Relaxed structures from a DFT study of these cases:
- a 2-atom In cluster on bare β-Mo2N(001)
- a single In adatom on bare β-Mo2N(001)
- a 3-atom In cluster on bare β-Mo2N(001)
- a 4-atom In cluster on bare β-Mo2N(001)
- a 5-atom In cluster on bare β-Mo2N(001)
- a 6-atom In cluster on bare β-Mo2N(001)

They can include metastable forms and reference structures, such as a clean host or a free molecule. Learned potentials proposed many of the starting structures, and made any amorphous part.

A slab (InMo64N32), relaxed in PBEsol with the first 48 atoms held:
97
Lattice="12.0144 0 0 0 12.0144 0 0 0 24.9" pbc="T T F"
Mo 3.004 0 2
Mo 9.011 0 2
Mo 0 3.004 2
Mo 6.007 3.004 2
Mo 3.004 6.007 2
Mo 9.011 6.007 2
Mo 0 9.011 2
Mo 6.007 9.011 2
N 4.505 1.502 2.11
N 10.513 1.502 2.11
N 1.502 4.505 2.11
N 7.509 4.505 2.11
N 4.505 7.509 2.11
N 10.513 7.509 2.11
N 1.502 10.513 2.11
N 7.509 10.513 2.11
Mo 0 0 2.221
Mo 6.007 0 2.221
Mo 3.004 3.004 2.221
Mo 9.011 3.004 2.221
Mo 0 6.007 2.221
Mo 6.007 6.007 2.221
Mo 3.004 9.011 2.221
Mo 9.011 9.011 2.221
Mo 1.502 1.502 3.975
Mo 7.509 1.502 3.975
Mo 4.505 4.505 3.975
Mo 10.513 4.505 3.975
Mo 1.502 7.509 3.975
Mo 7.509 7.509 3.975
Mo 4.505 10.513 3.975
Mo 10.513 10.513 3.975
N 3.004 0 4.085
N 9.011 0 4.085
N 0 3.004 4.085
N 6.007 3.004 4.085
N 3.004 6.007 4.085
N 9.011 6.007 4.085
N 0 9.011 4.085
N 6.007 9.011 4.085
Mo 4.505 1.502 4.196
Mo 10.513 1.502 4.196
Mo 1.502 4.505 4.196
Mo 7.509 4.505 4.196
Mo 4.505 7.509 4.196
Mo 10.513 7.509 4.196
Mo 1.502 10.513 4.196
Mo 7.509 10.513 4.196
N 1.502 1.499 6.059
N 7.504 1.507 6.061
N 4.511 4.5 6.061
N 10.513 4.509 6.058
Mo 0.008 6.015 6.147
N 1.498 7.513 6.055
N 7.512 7.509 6.058
Mo 2.996 9.003 6.147
Mo 9.019 9.019 6.146
N 4.502 10.513 6.059
N 10.517 10.508 6.056
Mo 12.006 12.007 6.146
Mo 6 0.003 6.162
Mo 3.006 2.997 6.162
Mo 9.008 3.011 6.162
Mo 6.014 6.005 6.162
Mo 3.004 0.001 6.267
Mo 9.003 0.008 6.264
Mo 0 3.004 6.269
Mo 6.007 3.004 6.273
Mo 3.011 5.999 6.264
Mo 9.01 6.007 6.267
Mo 0 9.011 6.277
Mo 6.007 9.011 6.269
Mo 4.503 1.499 7.941
Mo 10.508 1.512 7.941
Mo 1.507 4.495 7.941
Mo 7.512 4.508 7.941
Mo 4.516 7.504 7.94
Mo 7.499 10.518 7.941
Mo 1.51 1.514 8.03
Mo 7.522 1.489 8.033
Mo 4.493 4.518 8.033
Mo 10.504 4.493 8.03
Mo 7.496 7.5 8.03
Mo 10.531 7.527 7.99
Mo 1.484 10.495 7.99
Mo 4.518 10.521 8.03
Mo 1.518 7.493 8.056
Mo 10.496 10.529 8.056
N 6.003 0.012 8.324
N 12.004 0.05 8.268
N 3.015 2.999 8.324
N 8.999 3.008 8.324
N 0.011 5.958 8.268
N 6.012 5.996 8.324
N 3.053 9 8.268
N 8.961 9.022 8.267
In 0 9.011 9.937

A slab (InMo64N32, net moment 0.5 μB), relaxed in r2SCAN+rVV10 with the first 48 atoms held:
97
Lattice="12.0144 0 0 0 12.0144 0 0 0 24.9" pbc="T T F"
Mo 3.004 0 2
Mo 9.011 0 2
Mo 0 3.004 2
Mo 6.007 3.004 2
Mo 3.004 6.007 2
Mo 9.011 6.007 2
Mo 0 9.011 2
Mo 6.007 9.011 2
N 4.505 1.502 2.11
N 10.513 1.502 2.11
N 1.502 4.505 2.11
N 7.509 4.505 2.11
N 4.505 7.509 2.11
N 10.513 7.509 2.11
N 1.502 10.513 2.11
N 7.509 10.513 2.11
Mo 0 0 2.221
Mo 6.007 0 2.221
Mo 3.004 3.004 2.221
Mo 9.011 3.004 2.221
Mo 0 6.007 2.221
Mo 6.007 6.007 2.221
Mo 3.004 9.011 2.221
Mo 9.011 9.011 2.221
Mo 1.502 1.502 3.975
Mo 7.509 1.502 3.975
Mo 4.505 4.505 3.975
Mo 10.513 4.505 3.975
Mo 1.502 7.509 3.975
Mo 7.509 7.509 3.975
Mo 4.505 10.513 3.975
Mo 10.513 10.513 3.975
N 3.004 0 4.085
N 9.011 0 4.085
N 0 3.004 4.085
N 6.007 3.004 4.085
N 3.004 6.007 4.085
N 9.011 6.007 4.085
N 0 9.011 4.085
N 6.007 9.011 4.085
Mo 4.505 1.502 4.196
Mo 10.513 1.502 4.196
Mo 1.502 4.505 4.196
Mo 7.509 4.505 4.196
Mo 4.505 7.509 4.196
Mo 10.513 7.509 4.196
Mo 1.502 10.513 4.196
Mo 7.509 10.513 4.196
N 1.498 1.495 6.072
N 7.501 1.506 6.077
N 4.509 4.497 6.077
N 10.512 4.508 6.072
N 1.496 7.511 6.068
N 7.512 7.508 6.072
N 4.498 10.509 6.072
N 10.515 10.507 6.068
Mo 5.996 0.003 6.183
Mo 3.006 2.992 6.183
Mo 9.008 3.015 6.183
Mo 0.009 6.017 6.158
Mo 6.018 6.004 6.183
Mo 2.993 9.001 6.159
Mo 9.021 9.02 6.158
Mo 12.005 12.004 6.159
Mo 3.005 0.002 6.299
Mo 8.999 0.008 6.295
Mo 6.006 3.002 6.306
Mo 12.013 3.002 6.299
Mo 3.012 5.995 6.295
Mo 9.005 6.001 6.299
Mo 6.005 9.009 6.299
Mo 12.013 9.009 6.314
Mo 4.502 1.498 7.962
Mo 10.507 1.508 7.961
Mo 1.505 4.497 7.96
Mo 7.511 4.507 7.962
Mo 4.512 7.503 7.961
Mo 10.529 7.526 8.019
Mo 1.485 10.496 8.018
Mo 7.5 10.516 7.96
Mo 1.515 1.523 8.059
Mo 7.527 1.483 8.064
Mo 4.487 4.523 8.064
Mo 10.499 4.483 8.059
Mo 1.514 7.496 8.086
Mo 7.486 7.495 8.059
Mo 4.527 10.526 8.059
Mo 10.5 10.525 8.086
N 12.006 0.054 8.296
N 0.008 5.952 8.295
N 3.058 9.002 8.296
N 8.956 9.018 8.295
N 6.006 0.014 8.374
N 3.018 3.002 8.375
N 8.996 3.004 8.374
N 6.007 5.992 8.374
In 0 9.011 9.993

A slab (InMo64N32), relaxed in RPBE with the first 48 atoms held:
97
Lattice="12.0144 0 0 0 12.0144 0 0 0 24.9" pbc="T T F"
Mo 3.004 0 2
Mo 9.011 0 2
Mo 0 3.004 2
Mo 6.007 3.004 2
Mo 3.004 6.007 2
Mo 9.011 6.007 2
Mo 0 9.011 2
Mo 6.007 9.011 2
N 4.505 1.502 2.11
N 10.513 1.502 2.11
N 1.502 4.505 2.11
N 7.509 4.505 2.11
N 4.505 7.509 2.11
N 10.513 7.509 2.11
N 1.502 10.513 2.11
N 7.509 10.513 2.11
Mo 0 0 2.221
Mo 6.007 0 2.221
Mo 3.004 3.004 2.221
Mo 9.011 3.004 2.221
Mo 0 6.007 2.221
Mo 6.007 6.007 2.221
Mo 3.004 9.011 2.221
Mo 9.011 9.011 2.221
Mo 1.502 1.502 3.975
Mo 7.509 1.502 3.975
Mo 4.505 4.505 3.975
Mo 10.513 4.505 3.975
Mo 1.502 7.509 3.975
Mo 7.509 7.509 3.975
Mo 4.505 10.513 3.975
Mo 10.513 10.513 3.975
N 3.004 0 4.085
N 9.011 0 4.085
N 0 3.004 4.085
N 6.007 3.004 4.085
N 3.004 6.007 4.085
N 9.011 6.007 4.085
N 0 9.011 4.085
N 6.007 9.011 4.085
Mo 4.505 1.502 4.196
Mo 10.513 1.502 4.196
Mo 1.502 4.505 4.196
Mo 7.509 4.505 4.196
Mo 4.505 7.509 4.196
Mo 10.513 7.509 4.196
Mo 1.502 10.513 4.196
Mo 7.509 10.513 4.196
N 1.5 1.498 6.127
N 7.505 1.505 6.13
N 4.509 4.502 6.13
N 10.515 4.509 6.127
N 1.497 7.514 6.124
N 7.513 7.511 6.127
N 4.502 10.511 6.127
N 10.517 10.508 6.124
Mo 0.01 6.016 6.242
Mo 2.994 9.001 6.242
Mo 9.02 9.021 6.242
Mo 12.005 12.005 6.242
Mo 6.001 0.001 6.253
Mo 3.004 2.997 6.253
Mo 9.01 3.01 6.253
Mo 6.014 6.007 6.253
Mo 3.005 0.001 6.353
Mo 9.003 0.008 6.352
Mo 0 3.004 6.357
Mo 6.007 3.004 6.358
Mo 3.011 6 6.352
Mo 9.01 6.006 6.353
Mo 0 9.011 6.372
Mo 6.007 9.011 6.356
Mo 1.513 1.513 8.138
Mo 4.503 1.499 8.061
Mo 7.52 1.491 8.141
Mo 10.507 1.51 8.062
Mo 1.508 4.497 8.062
Mo 4.495 4.516 8.142
Mo 7.512 4.508 8.061
Mo 10.501 4.494 8.138
Mo 4.514 7.503 8.062
Mo 7.497 7.498 8.137
Mo 10.529 7.526 8.114
Mo 1.485 10.496 8.114
Mo 4.517 10.524 8.137
Mo 7.501 10.519 8.062
Mo 1.514 7.497 8.164
Mo 10.501 10.525 8.164
N 12.006 0.048 8.425
N 0.008 5.96 8.425
N 3.051 9.003 8.425
N 8.963 9.019 8.425
N 6.004 0.012 8.482
N 3.016 3 8.482
N 8.999 3.007 8.482
N 6.011 5.995 8.482
In 0 9.011 10.22

A slab (In2Mo64N32), relaxed in PBEsol with the first 48 atoms held:
98
Lattice="12.0144 0 0 0 12.0144 0 0 0 24.9" pbc="T T F"
Mo 3.004 0 2
Mo 9.011 0 2
Mo 0 3.004 2
Mo 6.007 3.004 2
Mo 3.004 6.007 2
Mo 9.011 6.007 2
Mo 0 9.011 2
Mo 6.007 9.011 2
N 4.505 1.502 2.11
N 10.513 1.502 2.11
N 1.502 4.505 2.11
N 7.509 4.505 2.11
N 4.505 7.509 2.11
N 10.513 7.509 2.11
N 1.502 10.513 2.11
N 7.509 10.513 2.11
Mo 0 0 2.221
Mo 6.007 0 2.221
Mo 3.004 3.004 2.221
Mo 9.011 3.004 2.221
Mo 0 6.007 2.221
Mo 6.007 6.007 2.221
Mo 3.004 9.011 2.221
Mo 9.011 9.011 2.221
Mo 1.502 1.502 3.975
Mo 7.509 1.502 3.975
Mo 4.505 4.505 3.975
Mo 10.513 4.505 3.975
Mo 1.502 7.509 3.975
Mo 7.509 7.509 3.975
Mo 4.505 10.513 3.975
Mo 10.513 10.513 3.975
N 3.004 0 4.085
N 9.011 0 4.085
N 0 3.004 4.085
N 6.007 3.004 4.085
N 3.004 6.007 4.085
N 9.011 6.007 4.085
N 0 9.011 4.085
N 6.007 9.011 4.085
Mo 4.505 1.502 4.196
Mo 10.513 1.502 4.196
Mo 1.502 4.505 4.196
Mo 7.509 4.505 4.196
Mo 4.505 7.509 4.196
Mo 10.513 7.509 4.196
Mo 1.502 10.513 4.196
Mo 7.509 10.513 4.196
Mo 3.008 9.012 6.013
N 4.499 10.519 6.049
Mo 12.013 0.021 6.139
N 1.502 1.503 6.054
N 7.502 1.499 6.066
N 4.504 4.503 6.057
N 10.51 4.514 6.067
N 1.502 7.508 6.056
N 7.512 7.505 6.061
N 10.514 10.511 6.054
Mo 2.995 2.993 6.151
Mo 9.001 3.01 6.159
Mo 0.011 6.026 6.185
Mo 6.007 6.003 6.161
Mo 9.017 9.009 6.164
Mo 5.988 12.01 6.172
Mo 3.022 0.015 6.269
Mo -0.001 3.015 6.269
Mo 6.009 3.009 6.27
Mo 2.997 6.005 6.271
Mo 9.009 6.007 6.274
Mo 6.012 9.006 6.262
Mo 12 8.995 6.261
Mo 9.012 12.013 6.269
Mo 10.499 1.506 7.941
Mo 1.494 4.501 7.947
Mo 7.507 4.5 7.945
Mo 10.502 7.511 7.944
Mo 7.529 10.504 7.941
Mo 4.475 1.481 8.005
Mo 7.538 1.515 8.034
Mo 4.522 4.527 8.027
Mo 10.52 4.488 8.037
Mo 4.511 7.51 7.967
Mo 7.489 7.518 8.029
N 3.001 9.013 8.022
Mo 1.49 10.522 7.959
Mo 10.505 10.499 8.024
Mo 1.514 1.487 8.061
Mo 1.444 7.458 8.058
Mo 4.601 10.549 8.061
N 6.089 0.02 8.305
N 11.952 0.021 8.261
N 2.994 3.049 8.268
N 9.011 3.021 8.333
N 6.024 5.999 8.326
N 9.012 8.998 8.327
N 11.981 5.989 8.356
In 2.992 11.967 9.965
In 3.04 8.855 10.321

A slab (In2Mo64N32, net moment 0.1 μB), relaxed in r2SCAN+rVV10 with the first 48 atoms held:
98
Lattice="12.0144 0 0 0 12.0144 0 0 0 24.9" pbc="T T F"
Mo 3.004 0 2
Mo 9.011 0 2
Mo 0 3.004 2
Mo 6.007 3.004 2
Mo 3.004 6.007 2
Mo 9.011 6.007 2
Mo 0 9.011 2
Mo 6.007 9.011 2
N 4.505 1.502 2.11
N 10.513 1.502 2.11
N 1.502 4.505 2.11
N 7.509 4.505 2.11
N 4.505 7.509 2.11
N 10.513 7.509 2.11
N 1.502 10.513 2.11
N 7.509 10.513 2.11
Mo 0 0 2.221
Mo 6.007 0 2.221
Mo 3.004 3.004 2.221
Mo 9.011 3.004 2.221
Mo 0 6.007 2.221
Mo 6.007 6.007 2.221
Mo 3.004 9.011 2.221
Mo 9.011 9.011 2.221
Mo 1.502 1.502 3.975
Mo 7.509 1.502 3.975
Mo 4.505 4.505 3.975
Mo 10.513 4.505 3.975
Mo 1.502 7.509 3.975
Mo 7.509 7.509 3.975
Mo 4.505 10.513 3.975
Mo 10.513 10.513 3.975
N 3.004 0 4.085
N 9.011 0 4.085
N 0 3.004 4.085
N 6.007 3.004 4.085
N 3.004 6.007 4.085
N 9.011 6.007 4.085
N 0 9.011 4.085
N 6.007 9.011 4.085
Mo 4.505 1.502 4.196
Mo 10.513 1.502 4.196
Mo 1.502 4.505 4.196
Mo 7.509 4.505 4.196
Mo 4.505 7.509 4.196
Mo 10.513 7.509 4.196
Mo 1.502 10.513 4.196
Mo 7.509 10.513 4.196
Mo 3.007 9.013 5.981
Mo 12.012 0.024 6.147
N 1.499 1.502 6.065
N 7.497 1.494 6.085
N 4.502 4.5 6.072
N 10.511 4.515 6.087
N 1.504 7.512 6.074
N 7.513 7.503 6.076
N 4.494 10.511 6.069
N 10.514 10.511 6.067
Mo 2.993 2.99 6.166
Mo 8.998 3.012 6.182
Mo 0.014 6.031 6.212
Mo 6.009 5.997 6.182
Mo 9.021 9.009 6.186
Mo 5.983 12.003 6.198
Mo 3.029 0.02 6.302
Mo 6.013 3.012 6.305
Mo 12.013 3.015 6.301
Mo 2.993 6.002 6.304
Mo 9.004 6.001 6.31
Mo 6.013 9.004 6.294
Mo 11.992 8.985 6.292
Mo 9.013 12.013 6.3
Mo 4.469 1.479 8.037
Mo 10.499 1.502 7.961
Mo 1.496 4.498 7.969
Mo 7.507 4.497 7.97
Mo 4.504 7.517 7.982
Mo 10.5 7.509 7.965
N 3.001 9.016 8
Mo 1.491 10.52 7.977
Mo 7.529 10.503 7.963
Mo 1.526 1.482 8.09
Mo 7.55 1.518 8.068
Mo 4.527 4.536 8.056
Mo 10.522 4.479 8.071
Mo 1.429 7.442 8.094
Mo 7.48 7.52 8.059
Mo 10.503 10.488 8.052
Mo 4.617 10.565 8.098
N 11.946 0.022 8.284
N 2.998 3.055 8.301
N 6.105 0.034 8.356
N 9.015 3.024 8.386
N 6.025 6.002 8.373
N 11.97 5.977 8.411
N 9.007 8.995 8.375
In 2.983 11.963 10.024
In 3.003 8.874 10.305

A slab (In2Mo64N32), relaxed in RPBE with the first 48 atoms held:
98
Lattice="12.0144 0 0 0 12.0144 0 0 0 24.9" pbc="T T F"
Mo 3.004 0 2
Mo 9.011 0 2
Mo 0 3.004 2
Mo 6.007 3.004 2
Mo 3.004 6.007 2
Mo 9.011 6.007 2
Mo 0 9.011 2
Mo 6.007 9.011 2
N 4.505 1.502 2.11
N 10.513 1.502 2.11
N 1.502 4.505 2.11
N 7.509 4.505 2.11
N 4.505 7.509 2.11
N 10.513 7.509 2.11
N 1.502 10.513 2.11
N 7.509 10.513 2.11
Mo 0 0 2.221
Mo 6.007 0 2.221
Mo 3.004 3.004 2.221
Mo 9.011 3.004 2.221
Mo 0 6.007 2.221
Mo 6.007 6.007 2.221
Mo 3.004 9.011 2.221
Mo 9.011 9.011 2.221
Mo 1.502 1.502 3.975
Mo 7.509 1.502 3.975
Mo 4.505 4.505 3.975
Mo 10.513 4.505 3.975
Mo 1.502 7.509 3.975
Mo 7.509 7.509 3.975
Mo 4.505 10.513 3.975
Mo 10.513 10.513 3.975
N 3.004 0 4.085
N 9.011 0 4.085
N 0 3.004 4.085
N 6.007 3.004 4.085
N 3.004 6.007 4.085
N 9.011 6.007 4.085
N 0 9.011 4.085
N 6.007 9.011 4.085
Mo 4.505 1.502 4.196
Mo 10.513 1.502 4.196
Mo 1.502 4.505 4.196
Mo 7.509 4.505 4.196
Mo 4.505 7.509 4.196
Mo 10.513 7.509 4.196
Mo 1.502 10.513 4.196
Mo 7.509 10.513 4.196
N 1.502 1.503 6.122
N 7.502 1.498 6.137
N 4.503 4.501 6.124
N 10.513 4.514 6.138
N 1.503 7.51 6.121
N 7.512 7.506 6.129
Mo 3.011 9.014 6.147
N 4.502 10.519 6.111
N 10.515 10.514 6.123
Mo 0.002 0.021 6.238
Mo 2.994 2.991 6.245
Mo 6.007 6.001 6.249
Mo 9.003 3.008 6.254
Mo 0.011 6.026 6.271
Mo 9.018 9.01 6.254
Mo 12.006 9.002 6.349
Mo 5.987 12.007 6.263
Mo 3.013 0.01 6.358
Mo 9.01 0 6.356
Mo 6.01 3.008 6.356
Mo 12.011 3.015 6.358
Mo 3.001 6.006 6.356
Mo 9.01 6.007 6.36
Mo 6.009 9.004 6.35
Mo 4.479 1.478 8.125
Mo 7.534 1.521 8.143
Mo 10.503 1.506 8.065
Mo 1.494 4.504 8.064
Mo 4.522 4.524 8.132
Mo 7.506 4.502 8.066
Mo 10.515 4.488 8.147
Mo 4.518 7.502 8.092
Mo 7.492 7.52 8.137
Mo 10.506 7.51 8.061
Mo 1.493 10.531 8.093
Mo 7.524 10.507 8.059
Mo 10.502 10.494 8.132
Mo 1.518 1.487 8.17
Mo 1.449 7.461 8.16
N 2.998 9.012 8.212
Mo 4.573 10.545 8.165
N 11.952 0.018 8.423
N 2.998 3.051 8.419
N 6.081 0.016 8.453
N 9.01 3.02 8.494
N 6.026 5.998 8.482
N 11.981 5.989 8.504
N 9.01 8.998 8.484
In 2.993 11.99 10.245
In 3.064 8.786 10.608

A slab (In3Mo64N32), relaxed in PBEsol with the first 48 atoms held:
99
Lattice="12.0144 0 0 0 12.0144 0 0 0 24.9" pbc="T T F"
Mo 3.004 0 2
Mo 9.011 0 2
Mo 0 3.004 2
Mo 6.007 3.004 2
Mo 3.004 6.007 2
Mo 9.011 6.007 2
Mo 0 9.011 2
Mo 6.007 9.011 2
N 4.505 1.502 2.11
N 10.513 1.502 2.11
N 1.502 4.505 2.11
N 7.509 4.505 2.11
N 4.505 7.509 2.11
N 10.513 7.509 2.11
N 1.502 10.513 2.11
N 7.509 10.513 2.11
Mo 0 0 2.221
Mo 6.007 0 2.221
Mo 3.004 3.004 2.221
Mo 9.011 3.004 2.221
Mo 0 6.007 2.221
Mo 6.007 6.007 2.221
Mo 3.004 9.011 2.221
Mo 9.011 9.011 2.221
Mo 1.502 1.502 3.975
Mo 7.509 1.502 3.975
Mo 4.505 4.505 3.975
Mo 10.513 4.505 3.975
Mo 1.502 7.509 3.975
Mo 7.509 7.509 3.975
Mo 4.505 10.513 3.975
Mo 10.513 10.513 3.975
N 3.004 0 4.085
N 9.011 0 4.085
N 0 3.004 4.085
N 6.007 3.004 4.085
N 3.004 6.007 4.085
N 9.011 6.007 4.085
N 0 9.011 4.085
N 6.007 9.011 4.085
Mo 4.505 1.502 4.196
Mo 10.513 1.502 4.196
Mo 1.502 4.505 4.196
Mo 7.509 4.505 4.196
Mo 4.505 7.509 4.196
Mo 10.513 7.509 4.196
Mo 1.502 10.513 4.196
Mo 7.509 10.513 4.196
N 1.5 1.507 6.049
Mo 3.004 3.004 6.038
N 4.508 4.5 6.049
N 7.509 1.504 6.051
Mo 9.011 3.004 6.128
N 10.513 4.503 6.051
N 1.496 7.51 6.055
N 7.504 7.505 6.062
N 4.511 10.511 6.055
N 10.518 10.517 6.062
Mo 0.016 0.015 6.169
Mo 5.992 5.993 6.169
Mo 11.985 6.01 6.151
Mo 3.004 9.011 6.157
Mo 9.011 9.011 6.157
Mo 6.036 12.012 6.151
Mo 6.019 3.022 6.267
Mo 12.003 2.986 6.267
Mo 3.013 6.028 6.251
Mo 9.017 6.018 6.262
Mo 6.01 9.015 6.267
Mo 12.011 9.006 6.268
Mo 2.995 11.994 6.251
Mo 9.005 12.004 6.262
Mo 4.496 7.53 7.943
Mo 1.511 10.492 7.943
Mo 7.518 10.499 7.95
Mo 4.505 1.491 7.973
Mo 10.53 1.53 8.001
Mo 1.502 4.516 7.973
Mo 7.492 4.477 8.001
Mo 1.527 7.504 8.024
Mo 7.528 7.521 8.032
Mo 10.504 7.523 7.95
Mo 4.48 10.518 8.024
Mo 10.493 10.501 8.032
Mo 1.455 1.407 8.064
Mo 7.464 1.486 8.061
N 3.004 3.003 8.061
Mo 10.559 4.521 8.061
Mo 4.552 4.601 8.064
N 9.011 3.004 8.203
N 6.024 6.091 8.305
N 12.005 6.076 8.282
N 3.003 9.011 8.327
N 9.011 9.011 8.333
N 6.017 11.946 8.282
N 11.998 11.931 8.305
In 6.009 3.002 9.982
In 12.013 3.005 9.982
In 3.003 3.009 10.382

A slab (In3Mo64N32), relaxed in PBEsol with the first 48 atoms held:
99
Lattice="12.0144 0 0 0 12.0144 0 0 0 24.9" pbc="T T F"
Mo 3.004 0 2
Mo 9.011 0 2
Mo 0 3.004 2
Mo 6.007 3.004 2
Mo 3.004 6.007 2
Mo 9.011 6.007 2
Mo 0 9.011 2
Mo 6.007 9.011 2
N 4.505 1.502 2.11
N 10.513 1.502 2.11
N 1.502 4.505 2.11
N 7.509 4.505 2.11
N 4.505 7.509 2.11
N 10.513 7.509 2.11
N 1.502 10.513 2.11
N 7.509 10.513 2.11
Mo 0 0 2.221
Mo 6.007 0 2.221
Mo 3.004 3.004 2.221
Mo 9.011 3.004 2.221
Mo 0 6.007 2.221
Mo 6.007 6.007 2.221
Mo 3.004 9.011 2.221
Mo 9.011 9.011 2.221
Mo 1.502 1.502 3.975
Mo 7.509 1.502 3.975
Mo 4.505 4.505 3.975
Mo 10.513 4.505 3.975
Mo 1.502 7.509 3.975
Mo 7.509 7.509 3.975
Mo 4.505 10.513 3.975
Mo 10.513 10.513 3.975
N 3.004 0 4.085
N 9.011 0 4.085
N 0 3.004 4.085
N 6.007 3.004 4.085
N 3.004 6.007 4.085
N 9.011 6.007 4.085
N 0 9.011 4.085
N 6.007 9.011 4.085
Mo 4.505 1.502 4.196
Mo 10.513 1.502 4.196
Mo 1.502 4.505 4.196
Mo 7.509 4.505 4.196
Mo 4.505 7.509 4.196
Mo 10.513 7.509 4.196
Mo 1.502 10.513 4.196
Mo 7.509 10.513 4.196
N 4.503 4.508 6.048
N 7.507 7.512 6.047
Mo 3.001 9.013 5.997
N 4.508 10.508 6.05
N 1.498 1.507 6.056
N 7.511 1.49 6.064
N 10.524 4.503 6.064
Mo 6.027 5.987 6.116
N 1.506 7.506 6.05
N 10.508 10.517 6.056
Mo 12.008 0.007 6.159
Mo 3.007 3.022 6.153
Mo 9.025 2.99 6.155
Mo 0.026 6.012 6.176
Mo 8.992 9.008 6.153
Mo 6.002 11.988 6.176
Mo 3.008 0.012 6.26
Mo 9.017 0.003 6.273
Mo 6.006 2.994 6.263
Mo 12.012 2.998 6.273
Mo 2.971 5.977 6.26
Mo 9.02 6.009 6.263
Mo 6.038 9.044 6.26
Mo 12.002 9.007 6.26
Mo 4.503 1.516 7.944
Mo 10.512 1.502 7.944
Mo 7.529 4.486 7.934
Mo 4.516 7.499 7.95
Mo 10.499 7.512 7.944
Mo 1.496 1.466 8.023
Mo 7.51 1.539 8.031
Mo 1.533 4.523 8.009
Mo 10.475 4.504 8.031
N 2.994 9.021 8.006
Mo 1.499 10.516 7.958
Mo 7.491 10.482 8.009
Mo 10.548 10.518 8.023
Mo 4.484 4.505 8.055
Mo 1.41 7.455 8.065
Mo 7.511 7.531 8.055
Mo 4.56 10.604 8.065
N 6.082 5.933 8.201
N 11.997 0.017 8.333
N 6.038 0.071 8.316
N 3.001 2.96 8.275
N 9.028 2.986 8.339
N 11.942 5.975 8.314
N 9.055 9.013 8.275
In 3.06 6.067 9.961
In 5.949 8.955 9.959
In 2.792 9.221 10.331

A slab (In3Mo64N32), relaxed in PBEsol with the first 48 atoms held:
99
Lattice="12.0144 0 0 0 12.0144 0 0 0 24.9" pbc="T T F"
Mo 3.004 0 2
Mo 9.011 0 2
Mo 0 3.004 2
Mo 6.007 3.004 2
Mo 3.004 6.007 2
Mo 9.011 6.007 2
Mo 0 9.011 2
Mo 6.007 9.011 2
N 4.505 1.502 2.11
N 10.513 1.502 2.11
N 1.502 4.505 2.11
N 7.509 4.505 2.11
N 4.505 7.509 2.11
N 10.513 7.509 2.11
N 1.502 10.513 2.11
N 7.509 10.513 2.11
Mo 0 0 2.221
Mo 6.007 0 2.221
Mo 3.004 3.004 2.221
Mo 9.011 3.004 2.221
Mo 0 6.007 2.221
Mo 6.007 6.007 2.221
Mo 3.004 9.011 2.221
Mo 9.011 9.011 2.221
Mo 1.502 1.502 3.975
Mo 7.509 1.502 3.975
Mo 4.505 4.505 3.975
Mo 10.513 4.505 3.975
Mo 1.502 7.509 3.975
Mo 7.509 7.509 3.975
Mo 4.505 10.513 3.975
Mo 10.513 10.513 3.975
N 3.004 0 4.085
N 9.011 0 4.085
N 0 3.004 4.085
N 6.007 3.004 4.085
N 3.004 6.007 4.085
N 9.011 6.007 4.085
N 0 9.011 4.085
N 6.007 9.011 4.085
Mo 4.505 1.502 4.196
Mo 10.513 1.502 4.196
Mo 1.502 4.505 4.196
Mo 7.509 4.505 4.196
Mo 4.505 7.509 4.196
Mo 10.513 7.509 4.196
Mo 1.502 10.513 4.196
Mo 7.509 10.513 4.196
N 10.515 4.508 6.04
Mo 0 6.008 6.023
N 1.504 7.511 6.048
Mo 0.01 0.006 6.147
N 1.502 1.499 6.053
N 7.515 1.508 6.061
Mo 3.005 2.984 6.146
N 4.503 4.505 6.051
Mo 6.013 6.017 6.147
N 7.506 7.509 6.053
Mo 8.991 9.012 6.146
N 4.503 10.51 6.065
N 10.512 10.51 6.051
Mo 6.011 0.003 6.159
Mo 9.022 3.015 6.152
Mo 2.985 8.992 6.185
Mo 6.003 3.004 6.266
Mo 12.01 2.991 6.262
Mo 3.022 6.025 6.263
Mo 8.998 6.003 6.261
Mo 0.018 9.029 6.263
Mo 5.999 9.013 6.269
Mo 3.006 12.006 6.269
Mo 9.011 12.01 6.266
Mo 4.523 1.502 7.942
Mo 4.506 7.513 7.95
Mo 1.506 10.513 7.95
Mo 7.509 10.53 7.941
Mo 7.476 1.468 8.029
Mo 10.547 1.514 7.998
Mo 1.504 4.484 7.97
Mo 4.504 4.505 8.018
Mo 7.521 4.539 7.999
N 0.012 6.019 8.033
Mo 10.491 7.51 7.97
Mo 4.512 10.519 8.034
Mo 10.512 10.511 8.018
Mo 1.49 1.523 8.06
Mo 10.449 4.442 8.063
Mo 7.53 7.497 8.059
Mo 1.562 7.569 8.058
N 8.945 2.937 8.255
N 3.063 2.979 8.278
N 5.964 6.029 8.27
N 8.987 9.07 8.277
N 0.022 11.971 8.27
N 5.993 11.999 8.34
N 3.036 9.043 8.356
In 0.006 3.021 9.988
In 9.028 6.013 9.987
In 0.166 6.175 10.369
